Relaxed structures from a DFT study of Cr on W's site at the 1/2⟨111⟩ edge dislocation in W (Im-3m)

They can include metastable forms and reference structures, such as a clean host or a free molecule. Learned potentials proposed many of the starting structures, and made any amorphous part.

The defect in the dipole's cell (CrW608), relaxed in PBEsol with the first 428 atoms held:
609
Lattice="39.8148 0 0 0.4843 31.2347 -2.5757 0 0 7.7272" pbc="T T T"
W 0.711 15.689 -1.291
W 3.355 15.82 -1.294
W 6.01 15.929 -1.294
W 14.012 15.882 -1.284
W 8.679 15.984 -1.291
W 11.351 15.967 -1.287
W 27.293 19.743 -1.307
W 29.903 19.706 -1.28
W 32.508 19.807 -1.268
W 24.691 19.888 -1.308
W 22.074 20.048 -1.298
W 35.114 19.969 -1.275
W 37.748 20.111 -1.284
W 0.592 20.234 -1.29
W 19.429 20.182 -1.291
W 3.272 20.339 -1.292
W 16.762 20.297 -1.286
W 5.967 20.417 -1.292
W 11.377 20.444 -1.288
W 14.076 20.389 -1.286
W 8.672 20.455 -1.29
W 28.317 24.322 -1.302
W 25.301 24.433 -1.316
W 34.634 24.493 -1.264
W 22.467 24.559 -1.307
W 37.432 24.606 -1.277
W 0.388 24.712 -1.285
W 19.688 24.675 -1.297
W 3.152 24.807 -1.289
W 16.925 24.777 -1.291
W 5.909 24.88 -1.291
W 8.663 24.918 -1.29
W 11.415 24.911 -1.289
W 14.168 24.861 -1.289
W 28.538 28.661 -1.29
W 31.413 28.692 -1.287
W 25.661 28.755 -1.287
W 34.294 28.822 -1.287
W 22.781 28.905 -1.29
W 19.92 29.047 -1.291
W 37.164 28.962 -1.287
W 40.011 29.091 -1.287
W 3.028 29.21 -1.289
W 17.08 29.177 -1.29
W 5.849 29.31 -1.29
W 14.257 29.289 -1.29
W 8.653 29.368 -1.291
W 11.45 29.361 -1.29
W 31.744 24.36 -1.244
W 5.374 9.097 -0.057
W 7.901 9.272 -0.063
W 26.541 22.045 -0.076
W 0.574 0.068 -0.001
W 17.627 0.074 -0.002
W 3.426 0.197 -0.001
W 14.772 0.211 -0.003
W 6.273 0.311 -0.003
W 11.928 0.324 0
W 9.102 0.365 -0.002
W 34.573 4.195 0
W 37.372 4.295 -0.003
W 0.37 4.408 -0.006
W 3.21 4.536 -0.01
W 6.105 4.687 -0.01
W 12.079 4.715 -0.001
W 9.093 4.819 0
W 37.193 8.722 -0.002
W 39.901 8.827 -0.008
W 2.76 8.949 -0.023
W 10.375 9.293 0.041
W 37.052 13.234 0.002
W 39.701 13.363 0
W 2.523 13.502 -0.004
W 5.157 13.643 -0.005
W 7.801 13.742 -0.004
W 13.098 13.666 0.002
W 10.452 13.753 0
W 31.679 17.526 0.002
W 34.318 17.644 0.003
W 36.952 17.787 0.001
W 18.472 17.949 0.001
W 39.592 17.923 -0.003
W 2.43 18.047 -0.005
W 5.097 18.148 -0.005
W 15.82 18.071 0.002
W 7.779 18.21 -0.003
W 10.468 18.217 0
W 13.151 18.166 0.002
W 29.042 21.943 -0.008
W 23.981 22.227 -0.038
W 34.084 22.199 0.041
W 36.724 22.337 0.015
W 21.334 22.366 -0.014
W 18.644 22.481 -0.005
W 39.41 22.452 0.003
W 2.308 22.552 -0.002
W 5.031 22.632 -0.004
W 15.933 22.578 -0.001
W 7.758 22.681 -0.003
W 10.486 22.687 -0.001
W 13.212 22.651 0
W 27.516 26.477 0.012
W 30.499 26.459 -0.01
W 24.566 26.638 -0.007
W 33.462 26.607 0.008
W 21.699 26.785 -0.009
W 36.336 26.751 0.008
W 18.875 26.91 -0.005
W 39.164 26.873 0.003
W 2.158 26.983 0
W 16.072 27.02 -0.002
W 4.952 27.076 -0.002
W 7.733 27.134 -0.003
W 10.508 27.145 -0.002
W 13.285 27.104 -0.001
W 33.269 30.965 0
W 36.119 31.087 -0.002
W 38.972 31.217 -0.001
W 12.895 9.13 0.063
W 31.534 22.019 0.076
W 7.845 6.914 1.249
W 33.685 1.962 1.288
W 36.509 2.071 1.286
W 39.346 2.193 1.285
W 2.385 2.325 1.284
W 13.895 2.44 1.286
W 5.261 2.468 1.286
W 8.141 2.579 1.282
W 11.014 2.568 1.288
W 36.365 6.465 1.286
W 39.13 6.564 1.281
W 2.091 6.674 1.271
W 4.908 6.789 1.259
W 11.331 6.902 1.325
W 36.219 10.936 1.29
W 38.894 11.047 1.287
W 1.731 11.175 1.279
W 4.355 11.326 1.27
W 6.958 11.479 1.267
W 9.565 11.543 1.288
W 12.173 11.461 1.306
W 33.473 15.345 1.292
W 36.124 15.464 1.291
W 38.766 15.598 1.287
W 1.592 15.734 1.284
W 14.896 15.844 1.292
W 4.239 15.86 1.281
W 12.24 15.945 1.29
W 6.899 15.955 1.283
W 9.57 15.986 1.287
W 28.16 19.714 1.275
W 30.771 19.728 1.302
W 25.556 19.831 1.266
W 33.374 19.86 1.307
W 22.949 19.998 1.275
W 35.988 20.02 1.298
W 20.313 20.139 1.283
W 38.631 20.154 1.289
W 1.483 20.271 1.284
W 17.653 20.261 1.288
W 4.169 20.369 1.283
W 6.868 20.435 1.285
W 12.278 20.431 1.289
W 14.973 20.361 1.29
W 9.574 20.457 1.287
W 29.625 24.324 1.299
W 26.275 24.381 1.25
W 32.724 24.407 1.321
W 23.402 24.52 1.266
W 35.573 24.531 1.308
W 20.612 24.637 1.277
W 38.357 24.643 1.295
W 1.309 24.746 1.289
W 17.845 24.745 1.283
W 4.072 24.835 1.286
W 15.086 24.836 1.286
W 6.828 24.898 1.285
W 9.58 24.921 1.286
W 12.332 24.899 1.287
W 26.622 28.713 1.289
W 29.496 28.659 1.29
W 32.372 28.73 1.287
W 23.739 28.855 1.287
W 35.253 28.87 1.289
W 20.871 29.001 1.285
W 38.115 29.006 1.289
W 1.141 29.131 1.288
W 18.025 29.135 1.285
W 3.97 29.246 1.286
W 6.786 29.336 1.285
W 12.383 29.343 1.285
W 15.196 29.255 1.286
W 9.586 29.374 1.285
W 3.644 8.994 2.544
W 6.228 9.16 2.504
W 8.746 9.3 2.54
W 27.375 21.99 2.507
W 24.843 22.174 2.525
W 1.525 0.112 2.575
W 4.377 0.238 2.574
W 15.724 0.166 2.573
W 7.218 0.338 2.571
W 12.874 0.291 2.574
W 10.042 0.362 2.574
W 35.505 4.226 2.575
W 38.308 4.331 2.572
W 1.313 4.449 2.568
W 4.167 4.583 2.566
W 7.089 4.737 2.574
W 13.058 4.661 2.581
W 10.076 4.81 2.566
W 38.098 8.755 2.572
W 0.982 8.865 2.564
W 11.222 9.255 2.642
W 35.28 13.158 2.579
W 37.936 13.276 2.577
W 0.766 13.408 2.574
W 3.401 13.55 2.571
W 13.976 13.623 2.578
W 6.037 13.683 2.571
W 11.336 13.732 2.577
W 8.685 13.758 2.573
W 32.56 17.559 2.578
W 35.196 17.692 2.578
W 37.831 17.834 2.575
W 0.66 17.966 2.572
W 16.705 18.033 2.577
W 3.317 18.084 2.57
W 14.043 18.138 2.578
W 5.99 18.174 2.571
W 8.675 18.219 2.573
W 11.364 18.205 2.576
W 29.852 21.943 2.608
W 32.369 22.081 2.645
W 34.953 22.248 2.605
W 22.222 22.323 2.556
W 19.544 22.444 2.569
W 37.614 22.377 2.585
W 0.498 22.487 2.577
W 16.838 22.548 2.574
W 3.215 22.581 2.572
W 14.12 22.63 2.576
W 5.939 22.653 2.572
W 8.667 22.688 2.573
W 11.395 22.68 2.575
W 28.518 26.434 2.583
W 31.505 26.505 2.575
W 25.536 26.583 2.568
W 22.649 26.739 2.566
W 34.427 26.659 2.583
W 37.282 26.793 2.581
W 19.814 26.871 2.57
W 40.102 26.911 2.577
W 3.09 27.016 2.574
W 17.005 26.986 2.572
W 5.88 27.1 2.573
W 8.658 27.144 2.573
W 11.433 27.137 2.574
W 14.212 27.08 2.574
W 31.377 30.904 2.578
W 34.218 31.004 2.575
W 37.07 31.13 2.574
W 3.022 6.712 3.841
W 5.87 6.835 3.829
W 5.223 11.382 3.842
W 7.826 11.514 3.846
W 26.424 19.783 3.842
W 23.821 19.945 3.847
W 27.263 24.342 3.824
W 24.346 24.479 3.839
W 21.538 24.598 3.849
W 34.625 1.996 3.863
W 37.454 2.111 3.861
W 0.48 2.236 3.86
W 3.342 2.372 3.86
W 14.856 2.39 3.862
W 6.223 2.512 3.862
W 11.973 2.532 3.86
W 9.099 2.584 3.859
W 37.286 6.497 3.86
W 0.238 6.599 3.854
W 8.96 6.919 3.85
W 12.319 6.864 3.899
W 37.113 10.971 3.865
W 39.78 11.088 3.86
W 2.609 11.222 3.852
W 13.041 11.413 3.883
W 10.437 11.53 3.874
W 34.358 15.382 3.868
W 37.005 15.508 3.865
W 39.646 15.643 3.862
W 2.473 15.778 3.858
W 15.778 15.802 3.867
W 5.124 15.897 3.857
W 13.127 15.916 3.867
W 7.788 15.974 3.86
W 10.46 15.981 3.864
W 29.031 19.7 3.86
W 31.639 19.763 3.882
W 34.242 19.916 3.879
W 21.195 20.095 3.856
W 36.866 20.067 3.87
W 18.542 20.222 3.863
W 39.518 20.195 3.863
W 2.377 20.306 3.859
W 15.868 20.331 3.865
W 5.068 20.395 3.859
W 7.77 20.447 3.861
W 13.178 20.412 3.865
W 10.476 20.453 3.863
W 30.748 24.329 3.899
W 33.686 24.453 3.89
W 36.505 24.568 3.879
W 18.767 24.71 3.857
W 39.28 24.678 3.868
W 2.231 24.778 3.863
W 16.005 24.808 3.861
W 4.99 24.859 3.861
W 7.746 24.911 3.861
W 10.498 24.919 3.862
W 13.25 24.882 3.862
W 27.58 28.676 3.862
W 30.454 28.664 3.868
W 24.7 28.804 3.863
W 33.333 28.774 3.864
W 36.209 28.917 3.865
W 21.824 28.954 3.861
W 39.063 29.049 3.864
W 18.971 29.092 3.86
W 2.086 29.171 3.863
W 16.137 29.217 3.861
W 4.91 29.28 3.861
W 13.319 29.319 3.861
W 7.72 29.356 3.861
W 10.518 29.371 3.861
W 16.676 0.12 5.149
W 5.325 0.277 5.149
W 13.822 0.253 5.149
W 8.161 0.356 5.148
W 36.438 4.259 5.149
W 39.246 4.369 5.146
W 2.259 4.491 5.142
W 5.133 4.634 5.141
W 11.078 4.768 5.137
W 39.001 8.79 5.146
W 1.873 8.905 5.135
W 4.513 9.043 5.108
W 7.064 9.223 5.073
W 1.645 13.455 5.149
W 4.278 13.598 5.146
W 6.918 13.717 5.147
W 38.711 17.879 5.149
W 1.544 18.008 5.147
W 4.206 18.118 5.146
W 6.884 18.195 5.147
W 28.222 21.951 5.107
W 25.703 22.115 5.086
W 23.107 22.277 5.124
W 20.442 22.406 5.141
W 17.742 22.515 5.148
W 4.122 22.608 5.147
W 6.848 22.669 5.148
W 29.501 26.424 5.149
W 23.604 26.691 5.143
W 20.755 26.829 5.144
W 17.939 26.949 5.147
W 6.806 27.119 5.148
W 9.583 27.148 5.149
W 15.141 27.052 5.149
W 39.438 0.025 5.15
W 2.475 0.155 5.151
W 10.984 0.347 5.151
W 14.028 4.606 5.156
W 8.095 4.783 5.159
W 36.287 8.69 5.151
W 12.057 9.2 5.225
W 9.556 9.3 5.156
W 36.167 13.195 5.154
W 38.819 13.319 5.152
W 12.218 13.703 5.154
W 9.568 13.762 5.15
W 33.439 17.599 5.154
W 36.074 17.739 5.153
W 17.589 17.992 5.153
W 14.932 18.106 5.154
W 9.572 18.221 5.15
W 12.259 18.189 5.153
W 30.696 21.97 5.212
W 33.223 22.145 5.207
W 35.836 22.293 5.172
W 38.511 22.415 5.157
W 1.403 22.52 5.151
W 15.027 22.606 5.151
W 9.577 22.69 5.15
W 12.304 22.668 5.151
W 26.515 26.529 5.15
W 32.489 26.555 5.159
W 35.384 26.706 5.16
W 38.225 26.834 5.155
W 1.223 26.947 5.152
W 4.022 27.047 5.15
W 12.358 27.123 5.15
W 32.322 30.931 5.152
W 35.168 31.045 5.15
W 38.021 31.173 5.15
W 35.567 2.032 6.438
W 38.399 2.151 6.436
W 1.431 2.28 6.436
W 4.301 2.42 6.437
W 12.933 2.49 6.436
W 7.182 2.55 6.436
W 10.057 2.582 6.439
W 35.444 6.435 6.438
W 38.208 6.53 6.435
W 1.163 6.636 6.426
W 3.961 6.749 6.413
W 6.849 6.882 6.393
W 35.324 10.903 6.442
W 38.005 11.008 6.439
W 0.849 11.131 6.433
W 3.483 11.273 6.424
W 6.089 11.435 6.417
W 8.694 11.537 6.429
W 35.241 15.422 6.443
W 37.886 15.553 6.44
W 13.293 6.811 6.466
W 10.273 6.922 6.451
W 11.304 11.501 6.455
W 19.3 15.62 -1.288
W 16.66 15.757 -1.285
W 26.234 4.128 0.002
W 29.008 4.099 0.001
W 31.786 4.124 0.001
W 23.457 4.199 0.001
W 20.662 4.299 0.003
W 17.844 4.417 0.005
W 14.992 4.554 0.006
W 23.58 8.638 0.021
W 26.28 8.575 0.006
W 29.011 8.553 0.001
W 31.743 8.573 0.002
W 34.471 8.634 0.002
W 20.865 8.728 0.004
W 18.16 8.838 0.009
W 15.492 8.967 0.026
W 26.334 13.046 -0.001
W 29.02 13.018 0
W 31.71 13.046 0.002
W 23.666 13.13 -0.003
W 34.389 13.123 0.003
W 21.011 13.247 -0.002
W 18.367 13.382 -0.001
W 15.732 13.527 0.003
W 26.378 17.538 -0.004
W 29.027 17.479 -0.001
W 23.743 17.665 -0.005
W 21.112 17.811 -0.001
W 27.61 30.898 -0.001
W 30.434 30.887 0.001
W 24.773 30.993 0.001
W 21.921 31.125 0
W 25.275 1.93 1.289
W 28.076 1.875 1.289
W 30.873 1.889 1.288
W 22.459 2.03 1.288
W 19.626 2.155 1.288
W 16.772 2.291 1.288
W 28.088 6.33 1.29
W 30.845 6.334 1.289
W 22.603 6.448 1.295
W 25.335 6.387 1.299
W 33.603 6.383 1.288
W 19.837 6.537 1.294
W 17.062 6.646 1.301
W 14.251 6.765 1.31
W 25.408 10.806 1.297
W 28.11 10.784 1.289
W 30.821 10.794 1.289
W 33.526 10.846 1.291
W 22.737 10.9 1.29
W 20.06 11.018 1.288
W 17.405 11.148 1.293
W 14.777 11.299 1.302
W 25.469 15.323 1.283
W 28.134 15.259 1.286
W 30.807 15.267 1.289
W 22.819 15.438 1.283
W 20.179 15.573 1.286
W 17.54 15.712 1.29
W 18.58 0.029 2.575
W 27.158 4.112 2.575
W 29.934 4.101 2.576
W 32.713 4.144 2.576
W 24.384 4.174 2.576
W 21.596 4.264 2.578
W 18.785 4.375 2.58
W 15.948 4.505 2.583
Cr 24.476 8.614 2.573
W 27.168 8.563 2.574
W 29.918 8.555 2.577
W 32.651 8.59 2.577
W 21.792 8.694 2.577
W 35.379 8.661 2.577
W 19.063 8.799 2.581
W 16.38 8.921 2.594
W 13.755 9.07 2.625
W 27.228 13.031 2.573
W 29.918 13.021 2.576
W 24.553 13.094 2.572
W 32.605 13.067 2.578
W 21.894 13.205 2.572
W 19.246 13.337 2.574
W 16.61 13.477 2.577
W 27.26 17.509 2.572
W 29.911 17.483 2.576
W 24.62 17.618 2.572
W 21.989 17.763 2.573
W 19.353 17.904 2.576
W 28.552 30.883 2.576
W 25.72 30.955 2.576
W 22.872 31.08 2.577
W 20.017 31.218 2.575
W 23.632 10.857 3.849
W 26.21 1.904 3.865
W 29.007 1.872 3.865
W 31.808 1.907 3.864
W 23.4 1.994 3.864
W 20.572 2.112 3.864
W 17.726 2.244 3.864
W 29.008 6.326 3.863
W 31.764 6.346 3.865
W 23.522 6.433 3.853
W 26.252 6.357 3.858
W 34.522 6.408 3.864
W 20.761 6.504 3.865
W 17.99 6.608 3.873
W 15.195 6.724 3.884
W 26.307 10.799 3.856
W 29.015 10.782 3.862
W 31.724 10.807 3.865
W 34.425 10.873 3.866
W 20.952 10.977 3.86
W 18.288 11.103 3.867
W 15.65 11.245 3.875
W 26.355 15.294 3.859
W 29.024 15.254 3.863
W 31.696 15.287 3.866
W 23.701 15.395 3.858
W 21.059 15.528 3.861
W 18.42 15.666 3.864
W 25.373 8.593 5.127
W 28.099 8.555 5.149
W 22.675 8.665 5.144
W 28.123 13.021 5.149
W 25.442 13.07 5.148
W 22.779 13.165 5.146
W 20.128 13.291 5.149
W 28.143 17.488 5.149
W 25.499 17.575 5.147
W 22.866 17.715 5.148
W 25.309 4.147 5.151
W 28.083 4.103 5.151
W 30.859 4.11 5.152
W 22.528 4.232 5.15
W 33.642 4.167 5.152
W 19.725 4.337 5.154
W 16.898 4.46 5.158
W 30.832 8.562 5.152
W 33.563 8.61 5.153
W 19.96 8.763 5.154
W 17.267 8.878 5.164
W 14.618 9.017 5.188
W 30.814 13.03 5.153
W 33.498 13.093 5.154
W 17.488 13.429 5.152
W 14.856 13.576 5.154
W 30.795 17.499 5.153
W 20.233 17.858 5.151
W 26.666 30.922 5.15
W 29.492 30.879 5.152
W 23.823 31.036 5.152
W 20.969 31.171 5.151
W 27.143 1.887 6.441
W 29.94 1.877 6.44
W 32.745 1.933 6.44
W 24.338 1.959 6.44
W 21.517 2.072 6.439
W 18.678 2.199 6.441
W 15.816 2.34 6.439
W 27.174 6.337 6.439
W 29.928 6.326 6.44
W 24.428 6.392 6.44
W 32.683 6.363 6.441
W 21.678 6.471 6.442
W 18.912 6.571 6.446
W 24.52 10.845 6.437
W 27.212 10.794 6.438
W 29.919 10.786 6.44
W 32.626 10.824 6.442
W 21.84 10.942 6.436
W 19.172 11.06 6.44
W 16.526 11.194 6.448
W 27.243 15.272 6.437
W 29.915 15.256 6.44
W 32.585 15.313 6.443
W 24.584 15.357 6.434
W 21.939 15.481 6.435
W 16.131 6.686 6.456
W 13.908 11.356 6.457
